Calculated properties

crystal & symmetry & case & method & remark & result \\
\hline
bare C54-TiSi2(001) & - & F atom (bonded to H, and to Ti of the surface) of intact adsorbed HF, coverage 0.64 per nm² & r²SCAN on r²SCAN+rVV10 geometries & the thin slab distorts; the surface is metastable, as it has a lower form & Bader charge on F in the ground state -0.82 e; net Bader charge of the core-ionized fluorine atom, core-hole charge included -0.12 e; increase in the adsorbate's Bader electron population with the core hole (an overestimate of the charge transfer) 0.66 \\
α-cristobalite SiO2(101) surface with 4.9 single silanol groups per nm² & - & F atom (in ClF2; bonded to Cl; F-Cl 1.77 Å) of reacted ClF3 (split into ClF2HO (with OH from the slab, with no bond to the surface) and F (on Si)), at a coverage of 0.61/nm² & r²SCAN on r²SCAN+rVV10 geometries & other products may be lower & Bader charge on F in the ground state -0.51 e; net Bader charge of the core-ionized fluorine atom, core-hole charge included 0.08 e; increase in the adsorbate's Bader electron population with the core hole (an overestimate of the charge transfer) 0.30 \\
bare Ru(0001) & - & F atom (bonded to C) of intact adsorbed CF, coverage 0.99 per nm² & r²SCAN on r²SCAN+rVV10 geometries & - & Bader charge on F in the ground state -0.65 e; net Bader charge of the core-ionized fluorine atom, core-hole charge included 0.00 e; increase in the adsorbate's Bader electron population with the core hole (an overestimate of the charge transfer) 0.77 \\
hydroxylated α-Al2O3(0001), with 15.3 bridging OH per nm² & - & F atom (bonded to 2 Al of the surface) of reacted PF5 (split into F4HOP (with OH from the slab, with no bond to the surface) and F (on Al)), coverage 0.73 per nm² & r²SCAN on r²SCAN+rVV10 geometries & other products may be lower & Bader charge on F in the ground state -0.89 e; net Bader charge of the core-ionized fluorine atom, core-hole charge included -0.07 e; increase in the adsorbate's Bader electron population with the core hole (an overestimate of the charge transfer) 0.15 \\
ZrN (zirconium mononitride) & Fm-3m & F trapped at a vacancy of N, F coordinated by 6 Zr & r²SCAN & - & F Bader charge -0.93 e; QTAIM atomic basin volume of F 10.8 Å3 \\
bare monoclinic ZrO2(-111) & - & F atom (in F5W; bonded to W, and to Zr of the surface; F-W 2.06 Å, F-surface Zr 2.19 Å) of reacted WF6 (split into F5W (on O and Zr) and F (on Zr)), coverage 0.75 per nm² & r²SCAN on r²SCAN+rVV10 geometries & other products may be lower & Bader charge on F in the ground state -0.70 e; net Bader charge of the core-ionized fluorine atom, core-hole charge included -0.01 e; increase in the adsorbate's Bader electron population with the core hole (an overestimate of the charge transfer) 0.27 \\
bare Si(100), with buckled dimers (p(2×2)) & - & F atom (bonded to Si of the surface; one of 2 alike) of reacted F2 (split into 2 × F (on Si)), coverage 0.85 per nm² & r²SCAN on r²SCAN+rVV10 geometries & other products may be lower & Bader charge on F in the ground state -0.86 e; net Bader charge of the core-ionized fluorine atom, core-hole charge included -0.05 e; increase in the adsorbate's Bader electron population with the core hole (an overestimate of the charge transfer) 0.19; max–min spread in initial-state F 1s chemical shifts among like atoms 0.17 eV \\
gaseous niobium pentafluoride (NbF5) & - & F atom (bonded to Nb; F-Nb 1.87 Å; one of 2 alike), molecule in vacuo & r²SCAN on r²SCAN+rVV10 geometries & - & Bader charge on F in the ground state -0.63 e; net Bader charge of the core-ionized fluorine atom, core-hole charge included 0.06 e \\
amorphous Si3N4 with 4.3 NH2 and 4.3 NH per nm² & - & F atom (bonded to Si of the surface) of reacted MoF6 (split into F5Mo (on N) and F (on Si)), coverage 0.86 per nm² & r²SCAN on r²SCAN+rVV10 geometries & one small patch, and a learned potential made the glass; the surface is metastable, as it has a lower form; other products may be lower & Bader charge on F in the ground state -0.85 e; net Bader charge of the core-ionized fluorine atom, core-hole charge included -0.03 e; increase in the adsorbate's Bader electron population with the core hole (an overestimate of the charge transfer) 0.02 \\
gaseous aluminium trifluoride (AlF3) & - & F atom (bonded to Al; one of 3 alike), molecule in vacuo & r²SCAN on r²SCAN+rVV10 geometries & - & Bader charge on F in the ground state -0.83 e; net Bader charge of the core-ionized fluorine atom, core-hole charge included 0.04 e \\
TiAlN2 & I41/amd & F trapped at a vacancy of N, F next to 3 Al and 3 Ti & r²SCAN & - & F Bader charge -0.95 e; QTAIM atomic basin volume of F 10.0 Å3 \\
CoSi2(111) (bare, Si-Co-Si termination) & - & F atom (bonded to Si of the surface) of adsorbed atomic F, at a coverage of 0.91/nm² & r²SCAN on r²SCAN+rVV10 geometries & - & Bader charge on F in the ground state -0.85 e; net Bader charge of the core-ionized fluorine atom, core-hole charge included -0.08 e; increase in the adsorbate's Bader electron population with the core hole (an overestimate of the charge transfer) 0.23 \\